DFT results

## amorphous form of InGaZnO4, O atom (bonded to 2 In and 2 Ga; 2.80 Å from the defect) at an O vacancy (charge 0; the missing O was bonded to 3 In and 1 Ga; nearest metals In at 1.9 Å, In at 2.0 Å, In at 2.5 Å, Ga at 2.5 Å and Ga at 2.9 Å)
HSE06 on r²SCAN geometries results
remark: such values missed their lab check; a learned potential made the glass; the sign means little, as η is near 1
¹⁷O quadrupole coupling constant (C_Q): -2.44 MHz